Calculated properties

PBEsol predicts that Hf4W (P-3m1) (at 0.5 GPa) has a density of states within about 0.2 eV of the Fermi level of 0.941 states/eV per atom.
PBEsol predicts that the indium niobium sulfide InNbS₄ (R3̄m) (under an applied pressure of 20 GPa) (remark: doubtful) has a density of states within about 0.2 eV of the Fermi level of 0.340 states/eV per atom.
PBE gives intermetallic Rb₅Au₃ (P3m1) a density of states within about 0.2 eV of the Fermi level of 0.538 states/eV per atom.
PBEsol gives Zn₂Ni₂PAs (P4mm) a density of states within about 0.2 eV of the Fermi level of 0.427 states/eV per atom.
LDA gives La2GaAlS6 (P4/mmm) (remark: doubtful) a density of states within about 0.2 eV of the Fermi level of 0.188 states/eV per atom.
WC predicts that intermetallic ZnAl (Fd3̄m) (constrained to the LiAl lattice) (remark: doubtful) has a density of states within about 0.2 eV of the Fermi level of 0.347 states/eV per atom.
PBE gives the vanadium tantalum silicide VTaSi₂ (Pmmm) a density of states within about 0.2 eV of the Fermi level of 0.570 states/eV per atom.
PBEsol gives intermetallic MoAg (Cmmm) (-2.4% uniaxial deformation along [100]) a density of states within about 0.2 eV of the Fermi level of 0.648 states/eV per atom, a mean Fermi velocity of 5.891 10⁵ m/s, an energy relative to the unstrained cell of 0.807 meV/atom and a uniaxial stress, positive in tension of -0.887 GPa.
r²SCAN gives Fe2CuNi5 (Pmmm) (+1% biaxial strain in the (001) plane, other dimensions held) a density of states within about 0.2 eV of the Fermi level of 0.550 states/eV per atom, a spin polarisation near the Fermi level of -51.15 % and a largest spin moment on one atom of 3.248 μB.
LDA predicts that InSbS3 (C2/m) (on the lattice of BiSbS3) (remark: doubtful) has a density of states within about 0.2 eV of the Fermi level of 0.125 states/eV per atom.
PBE gives CoAg (P-6m2) (remark: doubtful) a density of states within about 0.2 eV of the Fermi level of 0.998 states/eV per atom.
PW91 gives SnVGe2 (P-4m2) a density of states within about 0.2 eV of the Fermi level of 0.690 states/eV per atom, a mean Fermi velocity of 2.249 10⁵ m/s, a spin polarisation near the Fermi level of 87.54 % and a largest spin moment on one atom of 1.366 μB.